Calculated properties

LaNiIn₂ in #63
functional: DFT (r2SCAN)
electronic DOS at the Fermi energy: 0.62 per eV per atom

Mg₂RhBi₅ in #63
functional: r2SCAN+rVV10
Rh 4d projected DOS at the Fermi level (states/eV per Rh atom): 0.54
Bi 6s projected DOS at the Fermi level (states/eV per Bi atom): 0.038
Bi 6p projected DOS at the Fermi level (states/eV per Bi atom): 0.45

WBe₂₂ in #227
functional: DFT (r2SCAN)
shear modulus: 162 GPa
Young's modulus: 349 GPa
Poisson's ratio (μ): 0.07
mass per unit volume: 3.29 g/cc
bulk modulus: 137 GPa
universal elastic anisotropy index: 0.01
observed: density = 3.23 g/cm³ (cubic, theoretical density)

Lu₂Ni₁₂As₇ in #174
functional: DFT (r2SCAN)
mean Bader effective charge Q_B of Lu: 1.70 e
mean Bader effective charge Q_B of Ni: 0.03 e
mean Bader effective charge Q_B of As: -0.54 e

Y₃PtIn₃Si₂ in #189
functional: DFT (r2SCAN)
V_zz(Y): 1.16 ×10²¹ V/m²
η_Q(Y): 0.38
V_zz(In): -9.80 ×10²¹ V/m²
η_Q(In): 0.14
magnitude of the In quadrupole coupling constant: 183 MHz
highest zero-field quadrupole resonance frequency of the In nuclei: 30.5 MHz

Cr₅Rh₆Ga in #71
functional: DFT (r2SCAN)
electronic DOS at the Fermi energy: 0.77 per eV per atom

SnAsSe3 in P63mc
functional: r2SCAN+rVV10
wavelength of the reflectance dip: 470 nm
reflectance R(λ_dip): 49 %

CuIn4 in P4/mmm
functional: DFT (r2SCAN)
colour parameter L*: 93
a* value: 0.00
b* value: -1
C* (CIELAB color): 1